{"compound": "orthorhombic Ca3AsN(100) on top of tetragonal InGaP2(100) [zincblende (110)]", "method": "r2SCAN+rVV10 with HSE06 band edges", "valence band offset (Ca3AsN relative to InGaP2) [eV]": -0.183, "conduction band offset (Ca3AsN relative to InGaP2) [eV]": -0.333}
{"compound": "monoclinic HfS3(001)/monoclinic AlNbO4(001) stack", "method": "r2SCAN+rVV10", "work of separation per unit area [J m⁻²]": 0.313, "shortest interfacial contact distance [Å]": 3.10, "interface dipole [eV]": -0.189}
{"compound": "Al2Ti5N3", "space_group": "R-3m", "method": "r2SCAN meta-GGA", "rigidity modulus [GPa]": 132, "Young's modulus [GPa]": 320}
{"compound": "cubic GaAs(111)A/rhombohedral Al2O3(0001) stack, fit 2", "method": "r2SCAN+rVV10", "work of separation per unit area [J m⁻²]": 0.974, "shortest interfacial contact distance [Å]": 2.17, "interface dipole [eV]": 1.35}
{"compound": "Fm-3m TbTe(100) on Fddd RuAl2(111)", "method": "r2SCAN+rVV10", "remark": "this method failed a lab check: work of separation", "work of separation per unit area [J m⁻²]": 1.35}
{"compound": "barium ditelluride (BaTe2)", "space_group": "I4/mcm", "method": "r2SCAN meta-GGA", "formation enthalpy [eV per atom]": -1.43}
{"compound": "antiperovskite K3OI(100)/cubic BP(100) stack", "method": "r2SCAN+rVV10", "shortest interfacial contact distance [Å]": 1.54, "interface dipole [eV]": -3.05}
{"compound": "R-3m PdCoO2(0001) on P63/mcm Sc5Si3(10-10)", "method": "r2SCAN+rVV10", "work of separation per unit area [J m⁻²]": 5.51, "shortest interfacial contact distance [Å]": 1.96, "ΔΦ (PdCoO2 relative to Sc5Si3) [eV]": 4.74}
{"compound": "WC-type ZrTe(10-11)/InSe(0001) [P63/mmc] stack", "method": "r2SCAN+rVV10", "shortest interfacial contact distance [Å]": 2.66, "interface dipole [eV]": -2.06}
{"compound": "cubic CuBr(110) on top of tetragonal CuInS2(110)", "method": "r2SCAN+rVV10 with HSE06 band edges", "valence band offset (CuBr relative to CuInS2) [eV]": -0.488, "conduction band offset (CuBr relative to CuInS2) [eV]": 0.510}
{"compound": "c-BN(110) on top of α-B6O(01-12), fit 2", "method": "r2SCAN+rVV10 with HSE06 band edges", "valence band offset (BN relative to B6O) [eV]": -2.14, "conduction band offset (BN relative to B6O) [eV]": 0.845}
{"compound": "1T'-MoTe2(001)/fcc Th(111) stack", "method": "r2SCAN+rVV10", "work of separation per unit area [J m⁻²]": 1.82, "shortest interfacial contact distance [Å]": 3.16, "ΔΦ (MoTe2 relative to Th) [eV]": 0.974}
{"compound": "AgMg(110)/polar orthorhombic hafnia-type ZrO2(110)", "method": "r2SCAN+rVV10 with HSE06 band edges", "electron injection barrier [eV]": 1.21}
{"compound": "hexagonal Al5C3N(0001)/tetragonal ThOTe(001) stack", "method": "r2SCAN+rVV10", "work of separation per unit area [J m⁻²]": 0.382, "shortest interfacial contact distance [Å]": 3.02, "interface dipole [eV]": -0.553}
{"compound": "NiGe/InGaP2(001) contact", "method": "r2SCAN with HSE06 band edges", "remark": "this method failed a lab check: a barrier's change between two contacts on one III–V crystal; this method failed a lab check: a barrier's change between two nitrides or other such compounds on Si or Ge", "electron injection barrier [eV]": 0.841, "hole injection barrier [eV]": 0.892}
{"compound": "R-3 NiTiO3(0001) on P41212 SiO2(101)", "method": "r2SCAN+rVV10 with HSE06 band edges", "valence band offset (NiTiO3 relative to SiO2) [eV]": 2.27, "conduction band offset (NiTiO3 relative to SiO2) [eV]": -1.12}
{"compound": "cubic KBr(100) on top of cubic antiperovskite Ca3PN(100)", "method": "r2SCAN+rVV10 with HSE06 band edges", "valence band offset (KBr relative to Ca3PN) [eV]": -4.62, "conduction band offset (KBr relative to Ca3PN) [eV]": -0.720}
{"compound": "trigonal MgCl2(0001) on top of cubic Ge(111), fit 2", "method": "r2SCAN+rVV10 with HSE06 band edges", "valence band offset (MgCl2 relative to Ge) [eV]": -4.36, "conduction band offset (MgCl2 relative to Ge) [eV]": 1.97}
{"compound": "fluorite CaF2(110)/cubic BaO(100) stack, fit 2", "method": "r2SCAN+rVV10", "work of separation per unit area [J m⁻²]": 0.522, "shortest interfacial contact distance [Å]": 2.42, "interface dipole [eV]": 0.465}
{"compound": "orthorhombic Ba5Sb4(001) on top of cubic SrSe(100)", "method": "r2SCAN+rVV10 with HSE06 band edges", "valence band offset (Ba5Sb4 relative to SrSe) [eV]": 2.15, "conduction band offset (Ba5Sb4 relative to SrSe) [eV]": -0.0802}
{"compound": "cubic Si(110) on top of cubic LaAlO3(110), fit 2", "method": "r2SCAN+rVV10 with HSE06 band edges", "valence band offset (Si relative to LaAlO3) [eV]": 4.24, "conduction band offset (Si relative to LaAlO3) [eV]": 0.488, "measured": "the interface of Si with LaAlO3: valence band offset = 3.2 eV (Si's edge is the higher, film, XPS); the interface of Si with LaAlO3 (amorphous): conduction band offset = 1.8 eV (LaAlO3's edge is the higher, derived from valence band offset with 6.2 eV gap)"}
{"compound": "rock-salt KF(100) contacted by hexagonal LaCu2(0001), fit 2", "method": "r2SCAN+rVV10 with HSE06 band edges", "remark": "this method failed a lab check: a barrier's change between two metals on one substrate", "electron injection barrier [eV]": 2.96, "hole injection barrier [eV]": 5.44}
{"compound": "In/InAs(100) contact", "method": "r2SCAN meta-GGA", "interface energy per unit area [J m⁻²]": 0.427}
{"compound": "Rh(001)/CaWO4(112)", "method": "r2SCAN+rVV10", "interfacial separation [Å]": 1.40}